Simulation summary

LAK on r²SCAN geometries run on amorphous InGaZnO4 with a low mass density of 5.53 g cm⁻³, O atom (neighbours Ga at 1.90 Å (which has 4 O), Zn at 2.09 Å (4 O), In at 2.14 Å (4 O), In at 2.58 Å (6 O); 4.12 Å from the defect) at an O vacancy holding one H (charge 0; as H on metal; the missing O was bonded to 1 In, 1 Ga and 1 Zn; nearest metals Zn at 1.8 Å, In at 2.4 Å, Ga at 2.8 Å, In at 3.2 Å and Zn at 3.4 Å) (remark: a learned potential made the glass; it may ionize in a larger cell; this form is never the stable one in HSE06) finished: s contribution to the local spin moment in the PAW sphere = 0.008 electrons, l = 1 projected spin population in the atom's PAW augmentation sphere = 0.050 electrons